Compound & Symmetry & System & Theory & Remark & Result & experimental value \\
\hline
intermetallic Au2AgZn & P4/mmm, no. 123 & under an applied pressure of 9 GPa & HISS & - & volume 15.6 Å³ per atom & - \\
MgCdSe2 & Cm & - & DFT (r2SCAN) & - & formation energy -1.11 eV per atom & - \\
Ru3Zn & P-6m2 & - & SCAN+rVV10 & - & density of states within about 0.2 eV of the Fermi level 0.512 states/eV per atom; mean Fermi velocity 5.424 10⁵ m/s & - \\
Ir2Si & P-62m & - & SG4 & - & formation energy -0.37 eV per atom & - \\
Sc4GeSe2S & P2/m, no. 10 & - & DFT-PBEsol & - & lowest optical phonon at the zone centre (negative if imaginary) 101.8 cm⁻¹ & - \\
CaZnAsH & R-3m & - & PET-MAD-S 1.6 (machine-learned potential) & - & volume 17.8 Å³ per atom & - \\
LiAgGa2Se4 & I-4 & - & DFT (LDA) & - & electron effective mass 0.13 electron masses & - \\
aluminum thallium antimonide (AlTlSb2) & I-42d, no. 122 & same cell size and shape as AlTlBi2 & DFT (r2SCAN) & - & mean distance to the nearest neighbour 2.819 Å; mean distance from the Sb site to its 4 nearest neighbours 2.875 Å & - \\
Sr2CdBiSb & Cmc21 & - & TASK & - & computed band gap 1.17 eV & - \\
Zn4SiGe3N8 & P1, no. 1 & - & DFT-PBEsol & - & formation energy -0.45 eV per atom & - \\
Ni6Ge2Si & P-6, no. 174 & - & hybrid DFT (HSE06) & doubtful: it relaxed to a cell whose proportions differ from the given one's by over 8% & formation energy -0.42 eV per atom & - \\
intermetallic Ti3Fe2Ga & P4/mmm, no. 123 & - & hybrid DFT (HSE06) & - & computed band gap 0.00 eV & - \\
InAsO4 & Cmcm & - & DFT-PBEsol & - & static dielectric constant 10.5 & - \\
intermetallic Pd4InGaAl4 & C2/m, no. 12 & under an applied pressure of 6 GPa & DFT-PBEsol & - & lowest optical phonon at the zone centre (negative if imaginary) 57.61 cm⁻¹ & - \\
magnesium mercury sulfide (Mg3HgS4) & P-43m, no. 215 & - & PET-OMAD-S (machine-learned potential) & - & lowest optical phonon at the zone centre (negative if imaginary) 49.95 cm⁻¹ & - \\
intermetallic Cu4AgAl5 & P4/mmm, no. 123 & - & hybrid DFT (HSE06) & - & density of states within about 0.2 eV of the Fermi level 0.254 states/eV per atom & - \\
titanium niobium antimonide (Ti2NbSb) & Ama2, no. 40 & - & LAK & - & density of states within about 0.2 eV of the Fermi level 1.255 states/eV per atom & - \\
Lu2AlGaW2O12 & P-3, no. 147 & - & PET-OMAD-S (machine-learned potential) & - & volume 11.6 Å³ per atom & - \\
alpha-GeSe & Pnma, no. 62 & uniaxial strain ∥ [010]: +0.5% & DFT (LDA) & - & lowest optical phonon at the zone centre (negative if imaginary) 30.36 cm⁻¹ & - \\
hexagonal Gd2O3 & P-3m1, no. 164 & [1-100]–[0001] shear strain: +1.12% & hybrid DFT (HSE06) & doubtful: the k-points may have missed a band edge, or a crossing of bands & computed band gap 5.51 eV & unstrained Gd2O3 (bixbyite, Ia-3): band gap = 5.3 eV \\
AsSeCl & P3m1, no. 156 & (0001) plane strained biaxially by +3% & DFT (LDA) & - & energy relative to the unstrained cell 12.64 meV/atom; mean in-plane stress, positive in tension 2.928 GPa & - \\
Ge4SiC3 & P3m1 & - & DFT (LDA) & doubtful: it includes the strain energy of another functional's geometry & formation energy 0.38 eV per atom & - \\
Y4NO3 & Pm-3m, no. 221 & - & optB86b-vdW & - & computed band gap 0.00 eV & - \\
gallium aluminum phosphide (Ga2AlP3) & P63mc, no. 186 & - & DFT-PBEsol & - & lowest optical phonon at the zone centre (negative if imaginary) 47.15 cm⁻¹; mean lattice thermal conductivity at 300 K 52.20 W/(m K); lattice thermal conductivity across the c axis at 300 K 58.82 W/(m K); lattice thermal conductivity along the c axis at 300 K 38.98 W/(m K); mean lattice thermal conductivity at 300 K with a single isotope of each element 53.77 W/(m K) & - \\